Calculated properties

| Formula | Symmetry | Functional | Remark | Energy of mixing from TiRu2Ge and TiRu2Sn in the Fm-3m structure [meV/atom] |
|---|---|---|---|---|
| Ti4Ru8SnGe3 | Pm-3m | SOGGA | doubtful: it includes the strain energy of another functional's geometry | 11.92 |